## amorphous InGaZnO$_4$ (a-InGaZnO$_4$), In atom (neighbours O at 2.06, 2.08, 2.11, 2.14 and 2.17 Å; nearest metal Ga at 3.07 Å; 3.7 Å from the defect) at an O vacancy (charge +1; the missing O was bonded to 1 In, 2 Ga and 1 Zn; nearest metals Ga at 1.8 Å, Zn at 2.1 Å, In at 2.3 Å, Ga at 2.3 Å and Ga at 3.4 Å)
r²SCAN results
remark: a learned potential made the glass; it may ionize in a larger cell; this form is never the stable one in HSE06
s-projected atomic spin population (PAW sphere): 0.003 electrons
p component of the local spin magnetization in the PAW sphere: 0.000 electrons
local d spin magnetization in the PAW sphere: 0.000 electrons